DFT results

## electron-attachment-induced cleavage of vapor-phase TaI$_{3}$ into neutral TaI$_{2}$ and the atomic iodine anion
B2GP-PLYP-D3(BJ)//ωB97X-D3(BJ) results
remark: not checked against measurements; a ground state's spin is unsure
thermochemical threshold energy at 0 K: 0.59 eV

## LaNi$_{2}$Si (R$\bar{3}$m, rhombohedral), (10$\bar{1}$1) single crystal, transport along [$\bar{1}$2$\bar{1}$0], fully diffuse surface scattering (p = 0)
r2SCAN + a Boltzmann size-effect model results
remark: not checked against measurements; its bulk resistivity comes from a calculation that missed its lab check
thin-film resistivity at 295 K (5 nm thick): 23.7 μΩ cm
thin-film resistivity at 295 K (10 nm thick): 17.9 μΩ cm
thin-film resistivity at 295 K (20 nm thick): 14.9 μΩ cm

## AuAl$_{2}$ (Fm$\bar{3}$m, cubic), bound N–vacancy pair, with the vacancy on the Al site,, N coordinated by 4 Al, one Au displaced from its lattice site onto the Al sublattice
PBEsol on rescaled r2SCAN geometries results
remark: not checked against measurements
binding energy of interstitial N to the vacancy (positive if they attract, without zero-point energy): 1.48 eV
binding energy of interstitial N to the vacancy (positive if they attract, with zero-point energy from r2SCAN): 1.47 eV

## the reaction Ir(CH2CHCH)(CO)3* → Ir(CO)3* + CH2CHCH* on Al/Ir-terminated IrAl(110)
optB88-vdW//rev-vdW-DF2 results
remark: the same calculation in rev-vdW-DF2 missed its lab check
activation barrier from the adsorbed reactant: 0.32 eV